First-principles data

With HSE06, we obtain for Sc2CrN3 (I4/mmm) (remark: not the ground state; without LO-TO splitting) an ω_max(Γ) of 657 cm⁻¹.
Calculations on ScSbSe3 (P21/m) with LDA (remark: without LO-TO splitting) yield an ω_max(Γ) of 267 cm⁻¹.
Calculations on Ba3As2P4N8O6 (P-1) (-2.4% uniaxial strain along [001]) with PBEsol (remark: without LO-TO splitting) yield an ω_max(Γ) of 1150 cm⁻¹.
Calculations on CrAl3 (I4/mmm) with PET-OMat-S (machine-learned potential) (remark: not the ground state; without LO-TO splitting) yield an ω_max(Γ) of 375 cm⁻¹.
With PBEsol, we obtain for Ti4MoCu3 (P4mm) (remark: without LO-TO splitting) an ω_max(Γ) of 285 cm⁻¹.
Calculations on ScNbAl4 (F-43m) with r2SCAN (remark: without LO-TO splitting) yield an ω_max(Γ) of 527 cm⁻¹.
With PBEsol, we obtain for SnSi3 (P3m1) (-3% uniaxial strain along [0001]) (remark: without LO-TO splitting) an ω_max(Γ) of 476 cm⁻¹.
With PBEsol0+SOC, we obtain for SnHg2ZnS4 (I-42m) (remark: without LO-TO splitting) an ω_max(Γ) of 309 cm⁻¹.
With r2SCAN+D3(BJ)-ATM, we obtain for Ga3GeCN3 (Pm) (in the Ga3SiCN3 lattice) (remark: without LO-TO splitting) an ω_max(Γ) of 801 cm⁻¹.
With PBEsol, we obtain for W5NbRh2 (P-4m2) (remark: without LO-TO splitting) an ω_max(Γ) of 314 cm⁻¹.
With PBEsol, we obtain for anhydrous copper nitroprusside (FeCuC5N6O) (+2.4% (001) biaxial strain) (remark: without LO-TO splitting) an ω_max(Γ) of 2199 cm⁻¹.
With PBEsol, we obtain for Li2NaTaS4 (P-42m) (remark: without LO-TO splitting) an ω_max(Γ) of 448 cm⁻¹.
With PBEsol, we obtain for NaBO2 (Cmc2_1) (+3% strain along the [010] axis, no transverse cell relaxation) (remark: without LO-TO splitting) an ω_max(Γ) of 1424 cm⁻¹.
Calculations on MgAuZn2 (P4/mmm) with vdW-DF-cx (remark: without LO-TO splitting) yield an ω_max(Γ) of 318 cm⁻¹.
Calculations on Sc2Te (I4/mmm) (+3% biaxial strain in the (001) plane, other dimensions held) with HSE06 (remark: without LO-TO splitting) yield an ω_max(Γ) of 278 cm⁻¹.
With PET-OMat-S (machine-learned potential), we obtain for InAl3P2Sb2 (R3m) (+1.5% (0001) biaxial strain) (remark: without LO-TO splitting) an ω_max(Γ) of 416 cm⁻¹.